Calculated properties

Calculations on TbLiCs2Cl6 (space group Fm-3m) with r2SCAN+rVV10 yield a Cs-site Vzz of 0.00 ×10²¹ V/m², a Li-site Vzz of 0.00 ×10²¹ V/m², a Tb-site Vzz of 0.00 ×10²¹ V/m², a Cl-site Vzz of 3.95 ×10²¹ V/m², an EFG asymmetry parameter η at the Cl site of 0.00 and a Cl quadrupolar coupling magnitude of 7.80 MHz.

With r²SCAN, we obtain for Sn6V6Y (space group P6/mmm) an ε2 at 0.5 eV excluding the intraband (Drude) term of 76, an ε2 at 0.75 eV excluding the intraband (Drude) term of 42, an ε2 at 1 eV excluding the intraband (Drude) term of 41, an ε2 at 1.25 eV excluding the intraband (Drude) term of 28, an ε2 at 1.5 eV excluding the intraband (Drude) term of 22 and an ε2 at 2 eV excluding the intraband (Drude) term of 16.